Ag₇Cu₂ in C2/m was studied in DFT (PBEsol), where its mean atomic volume equals 15.5 Å³/atom.
The (0001) surface of FeCuO3 in R-3 (4.5 Å film) was studied in r2SCAN meta-GGA (remark: not the ground state), where its ⟨d_NN⟩ equals 1.852 angstrom, its z_max − z_min of the slab's atomic positions equals 3.005 angstrom and its minimum distance between any two atoms equals 1.851 angstrom.
Within HSE06 hybrid DFT, a (100) slab of S₄TeZn₅ in I4̄ (8.7-Å-thick slab) is found to have a calculated minimum vertical band gap of 2.789 eV.
Within DFT (PBEsol), GaInS₂ in P2₁/m is found to have a mean atomic volume of 26.7 Å³/atom.
La_Al⁰ in AlLa₂Rh₃ in R3̄m (24-atom host supercell, chemical potentials taken from the elemental phases) was studied in HSE06 hybrid DFT (remark: doubtful: it includes the strain energy of another functional's geometry), where its defect formation energy equals 2.74 eV.
Within DFT (PBEsol), Fe_V (site 1 of 3) in C₂Ga₂TaV₃ in P3m1 (doped with 16.7% iron) (remark: doubtful) is found to have a net spin magnetization integrated over the cell of 1.531 Bohr magnetons.
The (11-20) surface of Mg2STe in R3m (12.8 Å film) was studied in mTASK, where its calculated minimum vertical band gap equals 4.635 eV.
Within HSE06 hybrid DFT, Au₈Ti in I4/mmm is found to have a density of electronic states g(E) within roughly 0.4 eV on either side of the Fermi level of 0.492 states/eV per atom.
A two-dimensional structure of BiTe₂ in C2/m (2 layers thick) was studied in HSE06+D3(BJ), where its IP equals 4.83 eV.
A (010) slab of As₄Ca₃Zn₂ in C2/m (6.2-Å-thick slab) was studied in r2SCAN meta-GGA, where its electron affinity χ equals 3.51 eV.
A (010) slab of Ag₂Cr₂S₆Sb in C2/m (16.1-Å-thick slab) was studied in HSE06 hybrid DFT, where its surface energy γ equals 0.50 J/m2.
Within optB88-vdW, CaSnGeP2 in R3m (remark: doubtful: it includes the strain energy of another functional's geometry) is found to have a ΔH_mix relative to CaGe₂P₂ (R3̄m) and CaSn₂P₂ (R3̄m) of 2.814 meV/atom.
W_Ti (site 2 of 2) in CrN₄Ti₃ in Pmmm (1/12 substitution) was studied in r2SCAN meta-GGA (remark: doubtful), where its net spin magnetization integrated over the cell equals 10.18 Bohr magnetons.
Co_Ir⁰ in Al₄Co₂Ir in R3̄m (28-atom host supercell, chemical potentials taken from the elemental phases) was studied in optB88-vdW (remark: doubtful: it includes the strain energy of another functional's geometry), where its defect formation energy equals 0.68 eV.
Rh2Cu5 in C2/c was studied in DFT (PBEsol), where its formation energy from the elements equals 0.08 eV atom⁻¹.
Within r2SCAN meta-GGA, Au_V in orthorhombic CaO₃V (1/8 substitution) is found to have a substitutional energy of 7.76 eV.
Within r2SCAN meta-GGA, AsPPd₆Pt₂ in Cm is found to have a P–neighbour distance averaged over the 8 closest atoms of 2.419 angstrom and an As–neighbour distance averaged over the 8 closest atoms of 2.475 angstrom.
Sr_Rb in Cs₂CuK₂RbSb₂ in R3̄m (1/4 substitution) was studied in DD-RSH-CAM, where its calculated maximum bandgap in the neighbourhood of the Fermi energy equals 0.756 eV, its calculated highest occupied to lowest unoccupied eigenvalue gap equals 0.570 eV, its net spin magnetization integrated over the cell equals 1 Bohr magnetons and its maximum atom-resolved spin moment equals 0.042 Bohr magnetons.
A (110) slab of Cu₂Hf in I4/mmm (9.2-Å-thick slab) was studied in DFT (PBEsol), where its E_vac − E_F equals 4.42 eV.
Within r2SCAN+D3(BJ)-ATM, InPt₃Rh in Cmcm is found to have a formation energy from the elements of -0.29 eV atom⁻¹.
Va_Ti⁰ (site 2 of 2) in C₅Ta₂Ti₃ in R3̄m (40 atoms/cell) was studied in HSE06 hybrid DFT, where its density of electronic states g(E) within roughly 0.4 eV on either side of the Fermi level equals 0.196 states/eV per atom.
Within r2SCAN meta-GGA, D019 Ni₃Sn is found to have an a-axis length of 5.246 angstrom and a unit-cell edge length c of 4.207 angstrom. Experiment gives Ni3Sn (P63/mmc) a = 5.298 Å (Mg3Cd type, LT, annealed at 700 °C, in Ni-P-Sn multiphase sample, XRD).
Sb substituting for Sn in TiNbZnSn in Pmmm (1 in 8) was studied in HSE12, where its density of electronic states g(E) within roughly 0.4 eV on either side of the Fermi level equals 0.323 states/eV per atom.
A neutral V vacancy (next to 6 Cr, 2 Ru and 6 V) in V4Cr3Ru in Pmmm (32-atom cell) was studied in HSE06 hybrid DFT, where its density of electronic states g(E) within roughly 0.4 eV on either side of the Fermi level equals 0.549 states/eV per atom.
Within vdW-DF-cx, Si substituting for Al (site 2 of 2) in Sc2InAl3N6 in P-3m1 (1 in 12) is found to have a calculated maximum bandgap in the neighbourhood of the Fermi energy of 1.128 eV and a calculated highest occupied to lowest unoccupied eigenvalue gap of 0.000 eV.
Within AM05, As_Te (site 2 of 2) in Cd₄STe₃ in Amm2 (1/12 substitution) (remark: doubtful: it includes the strain energy of another functional's geometry) is found to have a substitutional energy of 1.38 eV.
Within r2SCAN+D3(BJ), Sn_S⁰ (site 2 of 5) in Hf₂S₅Se₃Sn₂ in Pm (24-atom host supercell, chemical potentials taken from the elemental phases) (remark: doubtful: the cells may differ in a second way, such as a distortion that only some of them made, so their differences needn't come from the stated change) is found to have a defect formation energy of 4.25 eV.
Hf3ZrCo4Ni4Zn4 in P-43m was studied in HSE06 hybrid DFT (remark: doubtful: it includes the strain energy of another functional's geometry), where its ΔH_mix relative to ZrCoNiZn (F4̄3m) and HfCoNiZn (F4̄3m) equals 0.210 meV/atom.
A two-dimensional structure of CaCl₆Mn was studied in DFT (PBEsol), where its maximum atom-resolved spin moment equals 2.780 Bohr magnetons.
Ag₃Co₄Ir in P3m1 was studied in SevenNet-l3i5 (machine-learned potential), where its elastic constant C44 equals 24.84 GPa, its Poisson's ratio (Voigt–Reuss–Hill average) equals 0.386, its longitudinal wave velocity of the polycrystalline aggregate equals 4.298 km s⁻¹, its aggregate shear-wave velocity V_S equals 1.851 km s⁻¹ and its θ_D^el equals 257.5 K.
Within DFT-LDA, Te substituting for P in Cu3PSe4 in Pmn21 (1 in 4) (remark: doubtful: it includes the strain energy of another functional's geometry) is found to have a substitutional energy of 1.27 eV.
Within r2SCAN meta-GGA, the (100) surface of Cd3Zn2S3Se2 in Imm2 (6.0 Å film) is found to have an IP of 5.74 eV.